Calculated properties

Crystal & Symmetry & System & Theory & Remark & Result \\
\hline
wurtzite AlN & P63mc & B on Al's site, neutral, 1e20 defects/cm³ & HSE06 (partly with r²SCAN force constants) + T-matrix and Boltzmann transport & the same calculation in r2SCAN missed its lab check & average defect scattering rate of 2 THz phonons from the force-constant difference alone 0.041 ns⁻¹; average defect scattering rate of 3 THz phonons from the force-constant difference alone 0.28 ns⁻¹; average defect scattering rate of 4 THz phonons from the force-constant difference alone 1.2 ns⁻¹; average defect scattering rate of 6 THz phonons from the force-constant difference alone 8.5 ns⁻¹; average defect scattering rate of 8 THz phonons from the force-constant difference alone 49 ns⁻¹; average defect scattering rate of 12 THz phonons from the force-constant difference alone 44 ns⁻¹ \\
zinc-blende GeSi & F-43m & Fe on Ge's site, ordered model, neutral, 1e20 defects/cm³ & PBEsol (partly with r²SCAN force constants) + T-matrix and Boltzmann transport & the same calculation in r2SCAN missed its lab check; from a small supercell, whose images affect the defect strongly; the real, disordered material conducts heat much less well & average defect scattering rate of 0.5 THz phonons from the force-constant difference alone 0.021 ns⁻¹; average defect scattering rate of 1 THz phonons from the force-constant difference alone 0.33 ns⁻¹; average defect scattering rate of 1.5 THz phonons from the force-constant difference alone 1.8 ns⁻¹; average defect scattering rate of 2 THz phonons from the force-constant difference alone 7.3 ns⁻¹; average defect scattering rate of 3 THz phonons from the force-constant difference alone 51 ns⁻¹; average defect scattering rate of 4 THz phonons from the force-constant difference alone 51 ns⁻¹ \\
alpha-aluminum oxide & - & Sb_Al, charge +2, no free-carrier scattering, 1e20 defects/cm³ & r²SCAN + T-matrix and Boltzmann transport & this method missed its lab check on dopants that give free carriers; the defect's scattering is probably a little low & average defect scattering rate of 2 THz phonons from the force-constant difference alone 0.19 ns⁻¹; average defect scattering rate of 3 THz phonons from the force-constant difference alone 1.1 ns⁻¹; average defect scattering rate of 4 THz phonons from the force-constant difference alone 3.9 ns⁻¹; average defect scattering rate of 6 THz phonons from the force-constant difference alone 26 ns⁻¹; average defect scattering rate of 8 THz phonons from the force-constant difference alone 75 ns⁻¹; average defect scattering rate of 12 THz phonons from the force-constant difference alone 140 ns⁻¹ \\
corundum-type gallium(III) oxide & - & Mg_Ga, charge -1, no free-carrier scattering, 1e20 defects/cm³ & PBEsol (partly with r²SCAN force constants) + T-matrix and Boltzmann transport & the same calculation in r2SCAN missed its lab check on dopants that give free carriers; the defect's scattering is probably a little low & average defect scattering rate of 1.5 THz phonons from the force-constant difference alone 0.059 ns⁻¹; average defect scattering rate of 2 THz phonons from the force-constant difference alone 0.24 ns⁻¹; average defect scattering rate of 3 THz phonons from the force-constant difference alone 1.8 ns⁻¹; average defect scattering rate of 4 THz phonons from the force-constant difference alone 9.9 ns⁻¹; average defect scattering rate of 6 THz phonons from the force-constant difference alone 9.9 ns⁻¹; average defect scattering rate of 8 THz phonons from the force-constant difference alone 37 ns⁻¹ \\
diamond (carbon) & - & Cu_C, neutral, 3 unpaired electrons, 1e20 defects/cm³ & HSE06 (partly with r²SCAN force constants) + T-matrix and Boltzmann transport & the same calculation in r2SCAN missed its lab check; leaves out scattering by the defect's spin or reorientation; from a small supercell, whose images affect the defect strongly & average defect scattering rate of 4 THz phonons from the force-constant difference alone 0.23 ns⁻¹; average defect scattering rate of 6 THz phonons from the force-constant difference alone 1.3 ns⁻¹; average defect scattering rate of 8 THz phonons from the force-constant difference alone 5.1 ns⁻¹; average defect scattering rate of 12 THz phonons from the force-constant difference alone 150 ns⁻¹; average defect scattering rate of 16 THz phonons from the force-constant difference alone 130 ns⁻¹; average defect scattering rate of 24 THz phonons from the force-constant difference alone 97 ns⁻¹ \\
diamond cubic Si & Fd-3m & Ta on Si's site, charge -1, 2 unpaired electrons, no free-carrier scattering, 1e20 defects/cm³ & PBEsol (partly with r²SCAN force constants) + T-matrix and Boltzmann transport & the same calculation in r2SCAN missed its lab check on dopants that give free carriers; leaves out scattering by the defect's spin or reorientation; from a small supercell, whose images affect the defect strongly & average defect scattering rate of 1 THz phonons from the force-constant difference alone 0.33 ns⁻¹; average defect scattering rate of 1.5 THz phonons from the force-constant difference alone 1.9 ns⁻¹; average defect scattering rate of 2 THz phonons from the force-constant difference alone 7.8 ns⁻¹; average defect scattering rate of 3 THz phonons from the force-constant difference alone 290 ns⁻¹; average defect scattering rate of 4 THz phonons from the force-constant difference alone 160 ns⁻¹; average defect scattering rate of 6 THz phonons from the force-constant difference alone 110 ns⁻¹ \\
MgO & Fm-3m & Li on Mg's site, charge -1, no free-carrier scattering, 1e20 defects/cm³ & HSE06 (partly with r²SCAN force constants) + T-matrix and Boltzmann transport & the same calculation in r2SCAN missed its lab check on dopants that give free carriers; the defect's scattering is probably a little low & average defect scattering rate of 2 THz phonons from the force-constant difference alone 0.10 ns⁻¹; average defect scattering rate of 3 THz phonons from the force-constant difference alone 0.96 ns⁻¹; average defect scattering rate of 4 THz phonons from the force-constant difference alone 14 ns⁻¹; average defect scattering rate of 6 THz phonons from the force-constant difference alone 50 ns⁻¹; average defect scattering rate of 8 THz phonons from the force-constant difference alone 46 ns⁻¹; average defect scattering rate of 12 THz phonons from the force-constant difference alone 92 ns⁻¹ \\
zinc blende indium(III) phosphide & F-43m & Au_In, charge -2, no free-carrier scattering, 1e20 defects/cm³ & HSE06 (partly with r²SCAN force constants) + T-matrix and Boltzmann transport & the same calculation in r2SCAN missed its lab check on dopants that give free carriers; the defect's scattering is probably a little low & average defect scattering rate of 0.5 THz phonons from the force-constant difference alone 0.015 ns⁻¹; average defect scattering rate of 1 THz phonons from the force-constant difference alone 0.61 ns⁻¹; average defect scattering rate of 1.5 THz phonons from the force-constant difference alone 67 ns⁻¹; average defect scattering rate of 2 THz phonons from the force-constant difference alone 40 ns⁻¹; average defect scattering rate of 3 THz phonons from the force-constant difference alone 44 ns⁻¹ \\
rhombohedral indium gallium zinc oxide & R3m & Ca_Ga, ordered model, charge -1, no free-carrier scattering, 1e20 defects/cm³ & r²SCAN + T-matrix and Boltzmann transport & this method missed its lab check on dopants that give free carriers; the defect's scattering is probably a little low; the real, disordered material conducts heat much less well & average defect scattering rate of 0.5 THz phonons from the force-constant difference alone 0.0085 ns⁻¹; average defect scattering rate of 1 THz phonons from the force-constant difference alone 0.14 ns⁻¹; average defect scattering rate of 1.5 THz phonons from the force-constant difference alone 0.83 ns⁻¹; average defect scattering rate of 2 THz phonons from the force-constant difference alone 6.7 ns⁻¹; average defect scattering rate of 3 THz phonons from the force-constant difference alone 50 ns⁻¹; average defect scattering rate of 4 THz phonons from the force-constant difference alone 51 ns⁻¹ \\
cubic aluminum antimonide & F-43m & C_Sb, charge -1, no free-carrier scattering, 1e20 defects/cm³ & HSE06 (partly with r²SCAN force constants) + T-matrix and Boltzmann transport & the same calculation in r2SCAN missed its lab check on dopants that give free carriers; the defect's scattering is probably a little low & average defect scattering rate of 0.5 THz phonons from the force-constant difference alone 0.017 ns⁻¹; average defect scattering rate of 1 THz phonons from the force-constant difference alone 0.50 ns⁻¹; average defect scattering rate of 1.5 THz phonons from the force-constant difference alone 5.7 ns⁻¹; average defect scattering rate of 2 THz phonons from the force-constant difference alone 33 ns⁻¹; average defect scattering rate of 3 THz phonons from the force-constant difference alone 120 ns⁻¹ \\
wurtzite gallium(III) nitride & - & Sn_Ga, charge +1, no free-carrier scattering, 1e20 defects/cm³ & PBEsol (partly with r²SCAN force constants) + T-matrix and Boltzmann transport & the same calculation in r2SCAN missed its lab check on dopants that give free carriers; the defect's scattering is probably a little low & average defect scattering rate of 1 THz phonons from the force-constant difference alone 0.0059 ns⁻¹; average defect scattering rate of 1.5 THz phonons from the force-constant difference alone 0.036 ns⁻¹; average defect scattering rate of 2 THz phonons from the force-constant difference alone 0.14 ns⁻¹; average defect scattering rate of 3 THz phonons from the force-constant difference alone 0.96 ns⁻¹; average defect scattering rate of 4 THz phonons from the force-constant difference alone 10 ns⁻¹; average defect scattering rate of 6 THz phonons from the force-constant difference alone 8.7 ns⁻¹ \\
3C-SiC & F-43m & As on Si's site, charge +1, no free-carrier scattering, 1e20 defects/cm³ & PBEsol (partly with r²SCAN force constants) + T-matrix and Boltzmann transport & the same calculation in r2SCAN missed its lab check on dopants that give free carriers; the defect's scattering is probably a little low & average defect scattering rate of 2 THz phonons from the force-constant difference alone 0.0033 ns⁻¹; average defect scattering rate of 3 THz phonons from the force-constant difference alone 0.024 ns⁻¹; average defect scattering rate of 4 THz phonons from the force-constant difference alone 0.093 ns⁻¹; average defect scattering rate of 6 THz phonons from the force-constant difference alone 0.54 ns⁻¹; average defect scattering rate of 8 THz phonons from the force-constant difference alone 2.8 ns⁻¹; average defect scattering rate of 12 THz phonons from the force-constant difference alone 3.1 ns⁻¹ \\
zinc-blende InAs & F-43m & Sc on In's site, neutral, 1e20 defects/cm³ & PBEsol (partly with r²SCAN force constants) + T-matrix and Boltzmann transport & the same calculation in r2SCAN missed its lab check; the host's gap nearly or wholly closes in this functional & average defect scattering rate of 0.5 THz phonons from the force-constant difference alone 0.26 ns⁻¹; average defect scattering rate of 1 THz phonons from the force-constant difference alone 12 ns⁻¹; average defect scattering rate of 1.5 THz phonons from the force-constant difference alone 41 ns⁻¹; average defect scattering rate of 2 THz phonons from the force-constant difference alone 20 ns⁻¹ \\
zinc blende boron nitride & - & As_i, charge -1, no free-carrier scattering, 1e20 defects/cm³ & PBEsol (partly with r²SCAN force constants) + T-matrix and Boltzmann transport & the same calculation in r2SCAN missed its lab check on dopants that give free carriers; the defect's scattering is probably a little low; from a small supercell, whose images affect the defect strongly & average defect scattering rate of 3 THz phonons from the force-constant difference alone 0.44 ns⁻¹; average defect scattering rate of 4 THz phonons from the force-constant difference alone 1.6 ns⁻¹; average defect scattering rate of 6 THz phonons from the force-constant difference alone 18 ns⁻¹; average defect scattering rate of 8 THz phonons from the force-constant difference alone 190 ns⁻¹; average defect scattering rate of 12 THz phonons from the force-constant difference alone 200 ns⁻¹; average defect scattering rate of 16 THz phonons from the force-constant difference alone 160 ns⁻¹ \\
wurtzite beryllia & - & Sb_Be, charge +1, no free-carrier scattering, 1e20 defects/cm³ & r²SCAN + T-matrix and Boltzmann transport & this method missed its lab check on dopants that give free carriers; the defect's scattering is probably a little low & average defect scattering rate of 3 THz phonons from the force-constant difference alone 940 ns⁻¹; average defect scattering rate of 4 THz phonons from the force-constant difference alone 190 ns⁻¹; average defect scattering rate of 6 THz phonons from the force-constant difference alone 190 ns⁻¹; average defect scattering rate of 8 THz phonons from the force-constant difference alone 110 ns⁻¹; average defect scattering rate of 12 THz phonons from the force-constant difference alone 130 ns⁻¹; average defect scattering rate of 16 THz phonons from the force-constant difference alone 160 ns⁻¹ \\
diamond-cubic Ge & Fd-3m & interstitial Si, neutral, 1e20 defects/cm³ & PBEsol (partly with r²SCAN force constants) + T-matrix and Boltzmann transport & the same calculation in r2SCAN missed its lab check; from a small supercell, whose images affect the defect strongly; the host's gap nearly or wholly closes in this functional & average defect scattering rate of 0.5 THz phonons from the force-constant difference alone 0.11 ns⁻¹; average defect scattering rate of 1 THz phonons from the force-constant difference alone 2.4 ns⁻¹; average defect scattering rate of 1.5 THz phonons from the force-constant difference alone 63 ns⁻¹; average defect scattering rate of 2 THz phonons from the force-constant difference alone 95 ns⁻¹; average defect scattering rate of 3 THz phonons from the force-constant difference alone 87 ns⁻¹; average defect scattering rate of 4 THz phonons from the force-constant difference alone 60 ns⁻¹ \\
zinc blende aluminum arsenide & F-43m & C_Al, charge +1, no free-carrier scattering, 1e20 defects/cm³ & HSE06 (partly with r²SCAN force constants) + T-matrix and Boltzmann transport & the same calculation in r2SCAN missed its lab check on dopants that give free carriers; the defect's scattering is probably a little low & average defect scattering rate of 0.5 THz phonons from the force-constant difference alone 0.0057 ns⁻¹; average defect scattering rate of 1 THz phonons from the force-constant difference alone 0.13 ns⁻¹; average defect scattering rate of 1.5 THz phonons from the force-constant difference alone 1.1 ns⁻¹; average defect scattering rate of 2 THz phonons from the force-constant difference alone 7.3 ns⁻¹; average defect scattering rate of 3 THz phonons from the force-constant difference alone 69 ns⁻¹; average defect scattering rate of 4 THz phonons from the force-constant difference alone 91 ns⁻¹ \\
cubic indium(III) oxide & - & Zn_In, C2-symmetric In site, charge -1, no free-carrier scattering, 1e20 defects/cm³ & r²SCAN + T-matrix and Boltzmann transport & this method missed its lab check on dopants that give free carriers; the defect's scattering is probably a little low & average defect scattering rate of 0.5 THz phonons from the force-constant difference alone 0.015 ns⁻¹; average defect scattering rate of 1 THz phonons from the force-constant difference alone 0.23 ns⁻¹; average defect scattering rate of 1.5 THz phonons from the force-constant difference alone 1.3 ns⁻¹; average defect scattering rate of 2 THz phonons from the force-constant difference alone 5.2 ns⁻¹; average defect scattering rate of 3 THz phonons from the force-constant difference alone 43 ns⁻¹; average defect scattering rate of 4 THz phonons from the force-constant difference alone 56 ns⁻¹ \\
zinc-blende GaAs & F-43m & interstitial Fe, charge +1, 3 unpaired electrons, no free-carrier scattering, 1e20 defects/cm³ & PBEsol (partly with r²SCAN force constants) + T-matrix and Boltzmann transport & the same calculation in r2SCAN missed its lab check on dopants that give free carriers; the defect's scattering is probably a little low; leaves out scattering by the defect's spin or reorientation; rough, as an atom is too loosely held to be harmonic; sensitive to a small gap between the defect's levels & average defect scattering rate of 0.5 THz phonons from the force-constant difference alone 0.70 ns⁻¹; average defect scattering rate of 1 THz phonons from the force-constant difference alone 140 ns⁻¹; average defect scattering rate of 1.5 THz phonons from the force-constant difference alone 34 ns⁻¹; average defect scattering rate of 2 THz phonons from the force-constant difference alone 51 ns⁻¹; average defect scattering rate of 3 THz phonons from the force-constant difference alone 44 ns⁻¹; average defect scattering rate of 4 THz phonons from the force-constant difference alone 47 ns⁻¹ \\
c-boron phosphide & - & Mg_B, charge -1, no free-carrier scattering, 1e20 defects/cm³ & r²SCAN + T-matrix and Boltzmann transport & this method missed its lab check on dopants that give free carriers & average defect scattering rate of 1.5 THz phonons from the force-constant difference alone 0.14 ns⁻¹; average defect scattering rate of 2 THz phonons from the force-constant difference alone 0.45 ns⁻¹; average defect scattering rate of 3 THz phonons from the force-constant difference alone 2.7 ns⁻¹; average defect scattering rate of 4 THz phonons from the force-constant difference alone 15 ns⁻¹; average defect scattering rate of 6 THz phonons from the force-constant difference alone 130 ns⁻¹; average defect scattering rate of 8 THz phonons from the force-constant difference alone 160 ns⁻¹ \\
zinc blende ZnTe & - & Cd_Zn, neutral, 1e20 defects/cm³ & r²SCAN + T-matrix and Boltzmann transport & this method missed its lab check; a lower structure may have been missed; this charge state may not be the stable one & average defect scattering rate of 0.5 THz phonons from the force-constant difference alone 0.015 ns⁻¹; average defect scattering rate of 1 THz phonons from the force-constant difference alone 0.74 ns⁻¹; average defect scattering rate of 1.5 THz phonons from the force-constant difference alone 21 ns⁻¹; average defect scattering rate of 2 THz phonons from the force-constant difference alone 9.7 ns⁻¹ \\
monoclinic hafnia & - & Ni_i, charge +2, no free-carrier scattering, 1e20 defects/cm³ & HSE06 (partly with r²SCAN force constants) + T-matrix and Boltzmann transport & the same calculation in r2SCAN missed its lab check on dopants that give free carriers; the defect's scattering is probably a little low; the host's anharmonic force constants fit less well than usual & average defect scattering rate of 1.5 THz phonons from the force-constant difference alone 3.0 ns⁻¹; average defect scattering rate of 2 THz phonons from the force-constant difference alone 7.8 ns⁻¹; average defect scattering rate of 3 THz phonons from the force-constant difference alone 33 ns⁻¹; average defect scattering rate of 4 THz phonons from the force-constant difference alone 65 ns⁻¹; average defect scattering rate of 6 THz phonons from the force-constant difference alone 110 ns⁻¹; average defect scattering rate of 8 THz phonons from the force-constant difference alone 95 ns⁻¹ \\
wurtzite zinc(II) oxide & - & Ti_Zn, charge +2, no free-carrier scattering, 1e20 defects/cm³ & r²SCAN + T-matrix and Boltzmann transport & this method missed its lab check on dopants that give free carriers; the defect's scattering is probably a little low & average defect scattering rate of 1.5 THz phonons from the force-constant difference alone 1.4 ns⁻¹; average defect scattering rate of 2 THz phonons from the force-constant difference alone 4.5 ns⁻¹; average defect scattering rate of 3 THz phonons from the force-constant difference alone 39 ns⁻¹; average defect scattering rate of 4 THz phonons from the force-constant difference alone 48 ns⁻¹ \\
zinc blende aluminium phosphide & F-43m & O_i, charge -2, no free-carrier scattering, 1e20 defects/cm³ & r²SCAN + T-matrix and Boltzmann transport & this method missed its lab check on dopants that give free carriers; the defect's scattering is probably a little low & average defect scattering rate of 1 THz phonons from the force-constant difference alone 0.20 ns⁻¹; average defect scattering rate of 1.5 THz phonons from the force-constant difference alone 1.1 ns⁻¹; average defect scattering rate of 2 THz phonons from the force-constant difference alone 3.9 ns⁻¹; average defect scattering rate of 3 THz phonons from the force-constant difference alone 27 ns⁻¹; average defect scattering rate of 4 THz phonons from the force-constant difference alone 120 ns⁻¹; average defect scattering rate of 6 THz phonons from the force-constant difference alone 110 ns⁻¹ \\